DFT-PBEsol gives the band of the bend of OH bonded to Si (mixed with the Si-O stretch of OH bonded to Si; motion of the slab's own bonds; one mode per cell) at the reacting site before the step O-H* + Ir(MeCp)(chd) → O-Ir(chd)* + MeCpH (chd = 1,3-cyclohexadiene) on α-cristobalite SiO2(101) with 4.9 single silanols per nm² (1.6 nm² cell) (remark: not checked against measurements) an out-of-plane IR intensity per cell of 6.5 km/mol.
r²SCAN+rVV10 predicts that the band of the Si-Si stretch of SiH2 bonded to two Si (mixed with the Si-Si stretch of SiH3 bonded to Si; one mode per cell) at the reacting site before the step Si2H5* → SiH* + SiH4(g) (at two bonded surface atoms (Si-Si2H5 and Si-H)) on Si(110) with adsorbed H covering the rest of the surface (1.3 nm² per periodic cell) (remark: not checked against measurements; less sure, as it couples to atoms that were held) has an out-of-plane IR intensity per cell of 0.1 km/mol.
rev-vdW-DF2 gives the band of the antisymmetric Hf-N stretch of NH2 bonded to Hf (mixed with the rock of NH2 bonded to Hf; one mode per cell) at the reacting site after the step N-Hf(NH2)(NEtMe)2* + NH3 → N-Hf(NH2)2(NEtMe)* + HNEtMe (earlier: Hf(NEtMe)4 binds at N-H and loses NEtMe as HNEtMe, then NH3 replaces the grafted group's NEtMe with NH2, releasing HNEtMe) on (0001) face of beta-Si3N4 carrying 6.0 NH2 sites and 6.0 NH sites per nm² (1.5 nm² per periodic cell) (remark: not checked against measurements; the product may have lower forms; less sure, as it couples to atoms that were held) an out-of-plane IR intensity per cell of 0.1 km/mol.
DFT-PBEsol predicts that the band of the bend of OH bonded to two Zn (the lower in wavenumber of 2 such; one mode per cell) at the reacting site after the step O-H* + O-ZnEt* → (O)2Zn* + C2H6 (earlier: ZnEt2 binds at O-H and loses Et as C2H6) on InGaZnO4 (amorphous, surface OH: 6.9 nm⁻²) (1.2 nm² per periodic cell) (remark: not checked against measurements; one small patch, and a learned potential made the glass; the product may have lower forms; less sure, as it couples to atoms that were held) has an out-of-plane IR intensity per cell of 2.5 km/mol.